| Crystal | Space group | Case | Method | Remark | Result |
|---|---|---|---|---|---|
| tetragonal SrTiO<sub>3</sub> | - | Cu<sub>Ti</sub>, charge -2, spin 1/2, about C1 symmetry, nucleus: Ti with 6 O at 1.86 to 2.06 Å, 3.84 Å from the atom with the most spin, mean of 2 alike | DD-PBE0 on HSE06 geometries | hardly checked against measurements for such a metal; some of the distortion may be the host's own | isotropic part of the ⁴⁷Ti hyperfine tensor -6.57 MHz; axial component of the ⁴⁷Ti hyperfine tensor, (A∥ − a<sub>iso</sub>)/2 -0.94 MHz |
| Al<sub>2</sub>O<sub>3</sub> film on the Si(001) substrate | - | Si atom (bonded to 1 H at 1.49 Å and 3 Si at 2.34 to 2.40 Å; 0.6 Å into the Si from the interface) in a stack | HSE06 ΔSCF | atoms' shifts narrowly missed their lab check; one small model of the interface; the frozen core made Si's shifts 12% too large in test molecules | Si 2p XPS peak shift towards higher binding energy from the average position inside the elemental silicon 0.07 eV |
| hydrogen interstitial defect in a-Ga-Zn-O, Ga/Zn = 1/5 | - | sample #1, 150 atoms | HSE06 + transition-state theory with r2SCAN prefactors | a learned potential made the glass; the activation energy is too high, to judge by measurements | effective activation energy of defect diffusion, charge state +1, 100 to 400 °C 1.42 eV; log10 of the diffusion pre-exponential factor D<sub>0</sub> in cm²/s, charge state +1, 100 to 400 °C -0.6 |
| the gas-phase dissociation Si(NHSiMe3) → Si + NHSiMe3 | - | - | B2GP-PLYP-D3(BJ)//ωB97X-D3(BJ) | not checked against measurements | bond dissociation energy D_0 4.62 eV |
| dissociative ionization of gas-phase FeF(CO)<sub>4</sub> by electron impact to give Fe(CO)<sub>4</sub>⁺ + F + 2e⁻ | - | - | B2GP-PLYP-D3(BJ)//ωB97X-D3(BJ) | not checked against measurements; a ground state's spin is unsure | minimum energy thermochemically required for the reaction at 0 K 11.32 eV |
| reduced-density amorphous InGaZnO<sub>4</sub> (ρ = 5.24 g cm⁻³) | - | In atom (bonded to 5 O at 2.11 to 2.29 Å), defect-free quenched configuration #1 | HSE06 on r2SCAN geometries | such values missed their lab check, which had only other elements; a learned potential made the glass | C_Q(¹¹⁵In) 376 MHz |
| alpha-AlF<sub>3</sub> (01-12), 5-fold coordinated site | - | reaction Al* + 3 F* → Al vacancy + AlF3(g) at a top Al atom (originally bonded to 5 F), 1.92 nm^2 surface supercell | r2SCAN+rVV10 | not checked against measurements | etch product desorption energy 5.70 eV |
| pair of neutral As and Ru atoms in vacuum | - | head-on approach along the lowest potential curve found, at the stated c.m. energy | scalar-relativistic CCSD(T) | not checked against measurements | internuclear separation at closest approach for E = 1000 eV 0.626 Å; internuclear separation at closest approach for E = 3000 eV 0.4531 Å |
| amorphous SiO2 with 2.1 OSiMe3 and 2.1 OH per nm² | - | surface C atom (bonded to 3 H, and to O of the adsorbate; 1.9 Å below the adsorbate-free surface's top heavy atom) beside reacted RuO4 (turned into CH3O4Ru (with CH3 from the slab, on Si)), coverage 0.69 per nm² | HSE06 ΔSCF on r2SCAN+rVV10 geometries | its lab check passed, but had no case like this; one small patch, and a learned potential made the glass; the surface is metastable, as it has a lower form; other products may be lower | C 1s XPS binding energy referred to the vacuum level of the surface before adsorption and calibrated to a single measured peak 290.68 eV |
| hydroxylated monoclinic HfO2(-111), with 2.3 terminal OH and 2.3 bridging OH per nm² | - | band of the antisymmetric Hf-O stretch of O bonded to three Hf (mixed with the skeletal bend at Hf bonded to Br and six O; one mode per cell) at the reacting site after the step O-H* + HfBr4 → O-HfBr3* + HBr, 1.3 nm² cell | DFT-PBEsol | not checked against measurements; the product may have lower forms | surface-normal component of the infrared intensity per cell 87 km/mol |
| Al<sub>2</sub>O<sub>3</sub> on the As-terminated In<sub>0.5</sub>Ga<sub>0.5</sub>As(001) surface | - | Al atom (bonded to 6 O at 1.86 to 2.15 Å; 3.0 Å into the amorphous Al2O3 from the interface) in a stack | DFT-HSE06 | one small model of the interface; the alloy is an ordered stand-in | IAO partial charge on Al in the ground state 1.28 e |
| deprotonation of [Cd(OH)<sub>2</sub>(H<sub>2</sub>O)<sub>3</sub>] in water to give [Cd(OH)<sub>3</sub>(H<sub>2</sub>O)]⁻, H<sub>2</sub>O and H⁺ | - | - | DLPNO-CCSD(T)/CBS//B3LYP-D4 plus ωB97M-V/SMD solvation with no outer waters and a literature proton hydration energy | the same calculation in ωB97M-V/SMD missed its lab check; the method's mean absolute error on like measurements is 4.4 log units | acid dissociation exponent at 25 °C 14.3 |
| InN | P6<sub>3</sub>mc, hexagonal | (0001) I1 intrinsic stacking fault, normal strain of −3% across the plane (negative = compressive), σ<sub>⊥</sub> held at the resulting value and its work included, one per 47 Å in a periodic cell | DFT-r2SCAN | not checked against measurements | theoretical BGN 0.039 eV; ΔE<sub>VBM</sub> (E<sub>VBM</sub> minus that of the perfect crystal) 0.022 eV; ΔE<sub>c</sub> relative to the perfect crystal (positive = higher in energy) -0.017 eV |
| alpha-Al<sub>2</sub>O<sub>3</sub> | R-3c, rhombohedral | Rh<sub>i</sub>, net magnetization 0 μB (q = +3), 1 μB (q = +2), metastable geometry for q = +2 | DFT-r2SCAN | - | mass-weighted atomic displacement between the relaxed +3 and +2 charge states 1.48 amu^½ Å; maximum atomic displacement between charge states +3 and +2 0.19 Å |
| GaP | F-43m, cubic | (110) APB, offset in-plane from the ideal structure, free-hole density n<sub>h</sub> = 2×10²⁰/cm³ | LDA on r2SCAN geometries | not checked against measurements | planar fault energy 472 mJ/m² |
| an isolated pair of neutral Ca and Hf atoms | - | lowest electronic state found, relative to the separate atoms | scalar-relativistic ωB97M-V | not checked against measurements; lacks spin-orbit coupling, which matters here | interaction energy at a separation of 1.6 Å 13.39 eV; interaction energy at a separation of 1.8 Å 6.411 eV; interaction energy at a separation of 2 Å 3.238 eV; interaction energy at a separation of 2.2 Å 1.982 eV; interaction energy at a separation of 2.4 Å 1.070 eV; interaction energy at a separation of 2.6 Å 0.506 eV |
| Cl-terminated Si<sub>0.5</sub>Ge<sub>0.5</sub>(100)-(2×1) surface with one Cl per dimer atom | - | etch step (*Si)SiCl3 + Cl(g) → *Si• + SiCl4(g) (Cl• breaking the last Si-Si back bond; once the site has reacted with 2 Cl2), 1.22 nm^2 surface supercell | RPBE//r2SCAN+rVV10 | not checked against measurements; includes the strain of a crowded layer; one random arrangement of the alloy; without the halogen atom's spin-orbit coupling | E<sub>ads</sub> of the reactant prior to reaction (more negative = stronger binding) -0.18 eV |
| O at an interstitial site in amorphous In-Ga-Zn oxide (In:Ga:Zn = 4:1:1 at. ratio) | - | site hosting a peroxo group at defect charge 0, one O bound to two In (2.15, 2.37 Å) and the other to three In (2.15, 2.28, 2.38 Å) | DFT-HSE06 | a learned potential made the glass; not checked against measurements, and a related check on crystals missed; the RPA puts such levels lower in energy; one site in one model | charge-state transition level (0/2-) under the CBM 0.42 eV |
| freestanding (-101)-oriented monoclinic ZrO<sub>2</sub> (P21/c) thin film with a thickness of 8 cation layers | - | biaxially strained by +1.5%, no adsorbates | r2SCAN+rVV10 | the same calculation in HSE06 missed its lab check; the k-mesh can miss a band edge | ionisation potential from the bulk valence band maximum averaged over the two faces 6.61 eV |
| gas-phase dissociative ionization e⁻ + GeH3(iPr) → GeH3 + iPr⁺ + 2 e⁻ | - | - | ωB97M-V//ωB97X-D3(BJ) | not checked against measurements | minimum energy thermochemically required for the reaction at 0 K 10.24 eV |
| Sr substituting for Zr at the 180° domain wall on (010) in ferroelectric orthorhombic (Pca2_1) ZrO<sub>2</sub> | - | same tetragonal distortion in both domains, no polar-layer offset, q = -2, defect at nonpolar parent coordinates (0, 0, 0), 54 Å² of DW per defect, DW motion without O leaving its cation tetrahedron | r2SCAN on r2SCAN+rVV10 geometries | not checked against measurements; the periodic cell distorts the wall's potential step; the wall slides freely from some places; uncorrected for its images' field, which can attract the wall | activation energy for the domain wall to step through the defect (easier direction) 0.112 eV; migration barrier for the domain-wall step through the defect, harder direction 0.114 eV; maximum cumulative energy rise as the domain wall passes the defect, easier direction 0.234 eV; highest overall energy barrier for domain-wall motion past the defect in the harder direction 0.273 eV |
| the reactant complex of the gas-phase protolysis Ir(C2H4)2Cp + HI → Ir(C2H4)2I + CpH | - | singlet | PBE0-D3(BJ)//ωB97X-D3(BJ) | not checked against measurements | H(298 K) − ΣH(free reactants, 298 K) -32.7 kJ/mol |
| P42/nmc-phase ZrO<sub>2</sub> whose cation sites are 3.12% Sr and whose O sites are 1.56% vacant, the vacancies compensating the dopant | - | +2% biaxial strain relative to the polar phase's (111) plane, lowest-energy orientation for this phase, one Zr<sub>31</sub>SrO<sub>63</sub> SQS cell | r2SCAN+rVV10 | not checked against measurements; the tetragonal cell is distorted, and is tetragonal only on average | pseudocubic lattice parameter, shortest axis 5.135 Å; middle pseudocubic lattice parameter 5.139 Å; longest pseudocubic axis 5.226 Å |
| bare InP (110) substrate | - | C atom (bonded to 2 H, C and S) of intact adsorbed EtSH, θ = 0.68 nm⁻² | PBEsol ΔSCF on r2SCAN+rVV10 geometries | its lab check passed, but had no case like this | C 1s XPS binding energy referred to the vacuum level of the surface before adsorption and calibrated to a single measured peak 290.70 eV |
| Al<sub>2</sub>O<sub>3</sub>-on-GaN heterostructure with (0001) substrate orientation | - | O vacancy (charge +2; 3.6 Å into the amorphous Al2O3 from the interface at the Ga face (0001) of GaN; nearest its centre are O at 2.1 Å, Al at 2.1 Å and Al at 2.1 Å) in a stack | PBEsol on HSE06 geometries | atoms' shifts narrowly missed their lab check; one small model of the interface; the glass has partly ordered; includes a wider rearrangement of the stack | O 1s ΔBE due to the defect (initial state, single atom, r = 3.0 Å from the defect centre) 0.69 eV; change in O 1s binding energy on introducing the defect (initial-state model, single atom, lower in value of 2 kinds of site 3.3 Å from the defect centre) 0.27 eV; initial-state contribution to the defect-induced O 1s binding-energy shift ΔE<sub>B</sub> of an individual atom 3.3 Å from the defect center (algebraically higher of 2 distinct shifts at that distance) 0.78 eV; O 1s ΔBE due to the defect (initial state, single atom, r = 3.4 Å from the defect centre) 0.38 eV; Al 2p ΔBE due to the defect (initial state, single atom, r = 3.5 Å from the defect centre) 0.26 eV |
| triply charged cation [Ru(C<sub>2</sub>H<sub>3</sub>N<sub>3</sub>)<sub>2</sub>(H<sub>2</sub>O)<sub>4</sub>]³⁺ in water | - | octahedral, doublet, ligand bound by 2 ring N, protonated at ring N ×2; ligand, in any protonation state: 1,2,4-triazole | B3LYP-D4/C-PCM with no outer waters | - | internuclear distance between the most positively charged H and the O bonded to it 0.973 Å; E<sub>ZPE</sub> 599.7 kJ/mol; CN(Ru) 6 |
| aqueous cleavage of the Zn-O bond of Zn(OH)(H2O)2-OZn(OH)(H2O)2 (a cluster model of an oxide of In, Ga, Zn or Sn, such as IGZO or ITO) by Cl⁻ | - | 3 additional explicit waters, etchant concentration 1 mol/L, via initial coordination of the entering group to the metal | ωB97M-V/C-PCM//B3LYP-D4 | this method missed its lab check; the metal has fewer neighbors than in many solids, so may react far more easily than its film; the metal may hold too few waters; ωB97M-V's barriers on metals are below measured ones; forms with a further bridge, which can be much lower, were left out | maximum Gibbs energy rise from the reactants or any minimum to a later transition state at 25 °C 28.2 kJ/mol; log₁₀(k<sub>TST</sub>/s⁻¹) per bond (25 °C, [etchant] = 1 M) 7.9 |
| Ir_4 cluster supported on a WS<sub>2</sub> monolayer | - | unreacted with the surface | r2SCAN+rVV10 | this method missed its lab check | energy of the heaped or upright form less the flat-lying form -0.53 eV |
| WSi<sub>2</sub> | I4/mmm, tetragonal | C11b-type, sheared along [100] on the (010) plane, remaining stresses relaxed to zero | DFT-r2SCAN | this method missed its lab check; in r2SCAN an instability sets in before the peak | theoretical shear strength at the first true-stress peak 37.9 GPa; theoretical strength as a fraction of the shear modulus (τ<sub>th</sub>/μ) 0.173 |
| bare RuAl(110) | - | Cl atom (bonded to W, and to Ru of the surface; Cl-W 2.32 Å, Cl-surface Ru 2.41 Å) of intact adsorbed WOCl4, coverage 1.00 per nm² | PBEsol ΔSCF on r2SCAN+rVV10 geometries | its lab check passed, but had no case like this; at best metastable, as a reacted form is lower | BE(Cl 2p3/2) relative to the Fermi edge with single-line experimental calibration 199.29 eV |
| wurtzite GaN(0001) film sandwiched between Zr-terminated ZrN(111) electrodes under short-circuit conditions | - | single-domain film of 8 cation layers, sharp interfaces, rocksalt ZrN electrodes strained to the film lattice | RPBE on r2SCAN+rVV10 geometries | the same calculation in r2SCAN+rVV10 missed its lab check; carriers spilled into the film in r2SCAN+rVV10, so barriers and fields reflect a pinned band edge, not the interface; includes any change in the interface's bonding | change in the interfacial barrier E<sub>C</sub> − E<sub>F</sub> on ferroelectric switching (P away from minus toward the electrode) -1.55 eV |
| the gas-phase ion-pair formation e⁻ + Sn(iPr)(NMe2)3 → Sn(iPr)(NMe2)2⁺ + NMe2⁻ + e⁻ | - | - | r2SCAN-D4//ωB97X-D3(BJ) | not checked against measurements | minimum energy thermochemically required for the reaction at 0 K 7.76 eV |